DFT results

NbMoO5 [Amm2]
functional: DFT-PBE
spin polarisation near the Fermi level: 15.56 %
largest spin moment on one atom: 0.325 μB

Cs2SnPbCl3Br3 [Pm], at 4.5 GPa
functional: DFT-PBE
remark: doubtful
shortest distance from Cl to its first shell of neighbours: 2.680 Å
longest distance from Cl to its first shell of neighbours: 2.824 Å

Al1 C1 Ga1 O1 [#156], +3.6% uniaxial deformation along [0001]
functional: DFT-PBEsol
theoretical band gap: 0.00 eV

Ga3InN4 [P-43m]
functional: revPBE
formation energy: -0.28 eV/atom